Simulation summary

Task: estimate the rev-vdW-DF2 result for an ordered monolayer of the thiol C2H6S (R-SH → RS* + H*, R = ethyl, H* on a surface anion) on bare (101̄0)-oriented AlN surface (4.32 molecules/nm², 2 per cell) (remark: this kind of calculation missed its lab check).
Answer: coating thickness t (highest atom of the surface before coating to highest atom of the monolayer, H ignored) 3.9 angstrom